CdZnO2 in Pmn21 / r²SCAN / energy separation between the two highest valence bands 0.00 eV